Computed values

| Compound | Symmetry | Method | Formation energy per atom [eV per atom] |
|---|---|---|---|
| SrLa3Zn2 | P4/mmm | r²SCAN | -0.19 |
| BaCoS2O8 | P-1, no. 2 | r2SCAN+U | -2.03 |
| RaCr2P4O14 | P-1, no. 2 | r2SCAN+U | -2.65 |
| Sn2Zn2ScY | P63/mmc, no. 194 | r²SCAN | -0.58 |